DFT results

According to r²SCAN on r²SCAN+rVV10 geometries, intact adsorbed GaMe3 on bare Ge(100), with buckled dimers (p(2×2)) (coverage 0.78 per nm²) (remark: at best metastable, as a reacted form is lower) has a shift of the vacuum level by the adsorbate (relative to the adsorbate-free surface) of 0.36 eV. According to r²SCAN on r²SCAN+rVV10 geometries, reacted HNMe2 (turned into C2H8N (with H from the slab, with no bond to the surface)) on α-quartz SiO2(10-10) with 7.6 vicinal silanols per nm² (coverage 0.76 per nm²) (remark: other products may be lower) has a shift of the vacuum level by the adsorbate (relative to the adsorbate-free surface) of -1.15 eV. According to r²SCAN on r²SCAN+rVV10 geometries, the adsorbed product of the step O-H* + O-SiH2Cl* → (O)2SiH2* + HCl (earlier: SiH2Cl2 binds at O-H and loses Cl as HCl) on Si(100)(2×1) with 0.5 ML OH and 0.5 ML H paired on each dimer, with OH confined to one side of the row (0.85 nm⁻² coverage) (remark: the surface is metastable, as it has a lower form; the product may have lower forms) has a shift of the vacuum level by the adsorbate (relative to the adsorbate-free surface) of 0.18 eV.